When V3Cr2W7 intermetallic [Immm] is calculated with r2SCAN, the density is 14.80 g/cm³, the mean distance to the nearest neighbour is 2.628 Å, the lattice constant a is 4.339 Å, the lattice constant b is 6.142 Å, the lattice constant c is 13.00 Å and the mean distance from W to its 8 nearest neighbours is 2.661 Å. When Al2PAs [P3m1] (on the lattice of Ga2PAs) is calculated with PET-OMat-S (machine-learned potential), the lowest optical phonon at the zone centre (negative if imaginary) is 49.08 cm⁻¹. When TaW2MoCo2 [Fmm2] is calculated with GAM, the volume is 14.4 Å³ per atom. We ran SevenNet-l3i5 (machine-learned potential) on Ba2SnO4 [Fddd] and found that its lowest optical phonon at the zone centre (negative if imaginary) is 48.44 cm⁻¹. When the hafnium titanium tantalum nitride HfTiTaN3 [I4mm] is calculated with MACE-MPA-0 (machine-learned potential) (remark: without LO-TO splitting), the highest zone-center phonon is 588 cm⁻¹. We ran HSE06 on the rubidium sodium zinc oxide RbNaZnO2 [C2/c] and found that its mean distance from the Rb site to its 10 nearest neighbours is 3.080 Å. We ran r2SCAN on Al3BPSb3 [R3m] and found that its density of states within about 0.2 eV of the Fermi level is 0.080 states/eV per atom. When the hafnium molybdenum titanium nitride HfMoTi2N4 [Pmmm] is calculated with PBEsol, the density of states within about 0.2 eV of the Fermi level is 0.471 states/eV per atom, the shear modulus (Hill average) is 151.3 GPa, the Young's modulus (Hill average) is 388.5 GPa, the Poisson's ratio (Hill average) is 0.284, the longitudinal speed of sound in a polycrystal is 7.547 km/s and the transverse speed of sound in a polycrystal is 4.145 km/s. We ran HSE06 on BaCaO6Se2 [R-3] and found that its calculated smallest direct gap is 5.977 eV. We ran G0W0+BSE on Ca4ClIN2 [P-6m2] (-1% uniaxial strain along [11-20]) and found that its binding energy of the lowest direct exciton is 0.656 eV, its energy of the lowest bright exciton is 3.324 eV and its refractive index at 589 nm with excitons is 2.313. We ran EAM (force field) on NiAg8 [I4/mmm] and found that its bulk modulus is 112 GPa. When Ir4PdPt3 [I4/mmm] is calculated with HSE06, the calculated band gap is 0.00 eV. We ran r2SCAN on the zirconium indium tin nitride Zr4InSnN2 [P-6m2] and found that its phonon-limited resistivity at 300 K is 30.6 μΩ cm. We ran HSE06+D3(BJ) on At6F3LaSc2 [Cm] (on the lattice of LaY2F3At6) and found that its calculated smallest direct gap is 2.418 eV. We ran r2SCAN on Ag2BaSe4Si [I-42m] and found that its hole mass (harmonic mean over directions) is 0.436 m_e. We ran r2SCAN on the cadmium mercury tin sulfide Cd3HgSn4S4 [Cm] (remark: doubtful: it includes the strain energy of another functional's geometry) and found that its formation energy is -0.22 eV per atom.